DFT results

3-layer stack of InSe in AbbA BccB AbbA stacking, notation starts at the bottom, capitals mark anions, charge added by symmetric dual gating, carriers thermalized at 300 K, structure kept fixed | rev-vdW-DF2 (remark: not checked against measurements) | p_1/p_tot (layers numbered from the bottom) at hole doping p_tot = 3×10¹³ cm⁻²: 0.29 | p_2/p_tot (layers numbered from the bottom) at hole doping p_tot = 3×10¹³ cm⁻²: 0.43 | p_3/p_tot (layers numbered from the bottom) at hole doping p_tot = 3×10¹³ cm⁻²: 0.29 | p_1/p_tot (layers numbered from the bottom) at hole doping p_tot = 1×10¹³ cm⁻²: 0.27 | p_2/p_tot (layers numbered from the bottom) at hole doping p_tot = 1×10¹³ cm⁻²: 0.46 | p_3/p_tot (layers numbered from the bottom) at hole doping p_tot = 1×10¹³ cm⁻²: 0.27
AbBcA BaCcB configuration of double-layer In₂S₃ (α-In₂Se₃ structure type, outer cations tetrahedral, inner cations octahedral), notation starts at the bottom, capitals mark anions, charge added by symmetric dual gating, carriers thermalized at 300 K, structure kept fixed | r2SCAN+rVV10 (remark: not checked against measurements) | p_1/p_tot (layers numbered from the bottom) at hole doping p_tot = 3×10¹³ cm⁻²: 0.50 | p_2/p_tot (layers numbered from the bottom) at hole doping p_tot = 3×10¹³ cm⁻²: 0.50 | p_1/p_tot (layers numbered from the bottom) at hole doping p_tot = 1×10¹³ cm⁻²: 0.50 | p_2/p_tot (layers numbered from the bottom) at hole doping p_tot = 1×10¹³ cm⁻²: 0.50 | p_1/p_tot (layers numbered from the bottom) at hole doping p_tot = 0.3×10¹³ cm⁻²: 0.50 | p_2/p_tot (layers numbered from the bottom) at hole doping p_tot = 0.3×10¹³ cm⁻²: 0.50
vertical heterojunction of single-layer WS₂ over single-layer MoS₂ in parallel AbA CaC stacking, site letters run upward, anions uppercase, layers constrained to equal in-plane lattice constants, doped between two symmetric gate electrodes, Fermi statistics at 300 K, nuclei fixed | rev-vdW-DF2 (remark: not checked against measurements) | p_1/p_tot (layers numbered from the bottom) at hole doping p_tot = 3×10¹³ cm⁻²: 0.47 | p_2/p_tot (layers numbered from the bottom) at hole doping p_tot = 3×10¹³ cm⁻²: 0.53 | p_1/p_tot (layers numbered from the bottom) at hole doping p_tot = 1×10¹³ cm⁻²: 0.46 | p_2/p_tot (layers numbered from the bottom) at hole doping p_tot = 1×10¹³ cm⁻²: 0.54 | p_1/p_tot (layers numbered from the bottom) at hole doping p_tot = 0.3×10¹³ cm⁻²: 0.46 | p_2/p_tot (layers numbered from the bottom) at hole doping p_tot = 0.3×10¹³ cm⁻²: 0.54
bilayer α-In₂Se₃ with AcBbA BcCaB stacking (tetrahedral sides facing each other), notation starts at the bottom, capitals mark anions, charge added by symmetric dual gating, carriers thermalized at 300 K, structure kept fixed | rev-vdW-DF2 with spin-orbit coupling (remark: not checked against measurements) | p_1/p_tot (layers numbered from the bottom) at hole doping p_tot = 3×10¹³ cm⁻²: 0.49 | p_2/p_tot (layers numbered from the bottom) at hole doping p_tot = 3×10¹³ cm⁻²: 0.51 | p_1/p_tot (layers numbered from the bottom) at hole doping p_tot = 1×10¹³ cm⁻²: 0.47 | p_2/p_tot (layers numbered from the bottom) at hole doping p_tot = 1×10¹³ cm⁻²: 0.53 | p_1/p_tot (layers numbered from the bottom) at hole doping p_tot = 0.3×10¹³ cm⁻²: 0.44 | p_2/p_tot (layers numbered from the bottom) at hole doping p_tot = 0.3×10¹³ cm⁻²: 0.56
two-layer GaS in parallel orientation (lower layer AbbA, upper layer BccB), notation starts at the bottom, capitals mark anions, charge added by symmetric dual gating, carriers thermalized at 300 K, structure kept fixed | LDA (remark: not checked against measurements) | p_1/p_tot (layers numbered from the bottom) at hole doping p_tot = 3×10¹³ cm⁻²: 0.49 | p_2/p_tot (layers numbered from the bottom) at hole doping p_tot = 3×10¹³ cm⁻²: 0.51 | p_1/p_tot (layers numbered from the bottom) at hole doping p_tot = 1×10¹³ cm⁻²: 0.49 | p_2/p_tot (layers numbered from the bottom) at hole doping p_tot = 1×10¹³ cm⁻²: 0.51 | p_1/p_tot (layers numbered from the bottom) at hole doping p_tot = 0.3×10¹³ cm⁻²: 0.49 | p_2/p_tot (layers numbered from the bottom) at hole doping p_tot = 0.3×10¹³ cm⁻²: 0.51
4L-MoS₂ in the AbA-BcB-AbA-BcB configuration, notation starts at the bottom, capitals mark anions, charge added by symmetric dual gating, carriers thermalized at 300 K, structure kept fixed | rev-vdW-DF2 (remark: not checked against measurements) | p_1/p_tot (layers numbered from the bottom) at hole doping p_tot = 3×10¹³ cm⁻²: 0.16 | p_2/p_tot (layers numbered from the bottom) at hole doping p_tot = 3×10¹³ cm⁻²: 0.36 | p_3/p_tot (layers numbered from the bottom) at hole doping p_tot = 3×10¹³ cm⁻²: 0.32 | p_4/p_tot (layers numbered from the bottom) at hole doping p_tot = 3×10¹³ cm⁻²: 0.17 | p_1/p_tot (layers numbered from the bottom) at hole doping p_tot = 1×10¹³ cm⁻²: 0.12 | p_2/p_tot (layers numbered from the bottom) at hole doping p_tot = 1×10¹³ cm⁻²: 0.41
2L WSe₂ (3R, AbA/BcB), notation starts at the bottom, capitals mark anions, charge added by symmetric dual gating, carriers thermalized at 300 K, structure kept fixed | r2SCAN+rVV10 (remark: not checked against measurements) | p_1/p_tot (layers numbered from the bottom) at hole doping p_tot = 3×10¹³ cm⁻²: 0.46 | p_2/p_tot (layers numbered from the bottom) at hole doping p_tot = 3×10¹³ cm⁻²: 0.54 | p_1/p_tot (layers numbered from the bottom) at hole doping p_tot = 1×10¹³ cm⁻²: 0.46 | p_2/p_tot (layers numbered from the bottom) at hole doping p_tot = 1×10¹³ cm⁻²: 0.54 | p_1/p_tot (layers numbered from the bottom) at hole doping p_tot = 0.3×10¹³ cm⁻²: 0.46 | p_2/p_tot (layers numbered from the bottom) at hole doping p_tot = 0.3×10¹³ cm⁻²: 0.54
2L MoSe₂ (3R, AbA/BcB), notation starts at the bottom, capitals mark anions, charge added by symmetric dual gating, carriers thermalized at 300 K, structure kept fixed | rev-vdW-DF2 (remark: not checked against measurements) | p_1/p_tot (layers numbered from the bottom) at hole doping p_tot = 3×10¹³ cm⁻²: 0.47 | p_2/p_tot (layers numbered from the bottom) at hole doping p_tot = 3×10¹³ cm⁻²: 0.53 | p_1/p_tot (layers numbered from the bottom) at hole doping p_tot = 1×10¹³ cm⁻²: 0.47 | p_2/p_tot (layers numbered from the bottom) at hole doping p_tot = 1×10¹³ cm⁻²: 0.53 | p_1/p_tot (layers numbered from the bottom) at hole doping p_tot = 0.3×10¹³ cm⁻²: 0.47 | p_2/p_tot (layers numbered from the bottom) at hole doping p_tot = 0.3×10¹³ cm⁻²: 0.53